Calculated properties

Crystal	Space group	System	Theory	Density of states within about 0.4 eV of the Fermi energy [states/eV per atom]
trigonal La3RhPt2Sn3	P31m	neutral v_Sn, 27-atom supercell	optB88-vdW	0.532